DFT results

O at the Σ11 (332)[1-10] symmetric tilt grain boundary in bcc Mo, 1 solute atom per 0.93 nm² / DFT (r2SCAN) (remark: not checked against measurements) / interstitial free-surface segregation energy relative to bulk Mo, solute left where the cleavage places it (negative when bound): -3.66 eV
O solute atom at a CSL interface of Mo(110) and Ru(0001), areal solute density 1/1.05 nm⁻², commensurate 15:16 surface cells, θ = 24.7°, ε(Ru) = 3%, 0.9% / DFT (r2SCAN) (remark: not checked against measurements; an idealized interface, with no sites tried inside the Ru) / free-surface segregation energy from an interstitial site in bulk Mo (negative if bound) (solute on the Ru fracture surface): -3.01 eV
H segregant at the Ti-terminated Mo(110)/TiN(111) coincidence interface, solute coverage 1 atom per 0.98 nm², 14:13 coincidence cell, 0.8° rotation, TiN strained 0.2% and -2.7% / DFT (r2SCAN) (remark: not checked against measurements; an idealized interface, with no sites tried inside the TiN) / free-surface segregation energy from an interstitial site in bulk Mo (negative if bound), solute on the Mo fracture surface: -1.39 eV
interfacial B in the Mo(110)/Si3N4(0001) coincidence interface (beta polymorph of Si3N4), solute coverage 1 atom per 1.05 nm², 15:2 coincidence cell, 19.5° rotation, Si3N4 strained 3.6% and 1.5% / DFT (r2SCAN) (remark: not checked against measurements; an idealized interface, with no sites tried inside the Si3N4; the fracture surfaces are metastable; includes a transfer of charge that parted faces wouldn't have) / E_seg^FS, interstitial solute from bulk Mo to the Si3N4 fracture surface (negative = bound): -3.27 eV
O at the Mo/TaN coincidence phase boundary, (110) plane of Mo against the Ta-terminated (0001) plane of WC-type TaN, solute coverage 1 atom per 1.05 nm², 15:14 coincidence cell, 0.4° rotation, TaN strained 1.4% and -0.7% / DFT (r2SCAN) (remark: not checked against measurements; an idealized interface, with no sites tried inside the TaN; the host has moments that may be an artifact) / E_seg^FS, interstitial solute from bulk Mo to the TaN fracture surface (negative = bound): -5.53 eV